Calculated properties

V2Mo3Cr4 in #164, (10-10) slab, slab thickness = 7.3 Å | HSE | work function: 4.1 eV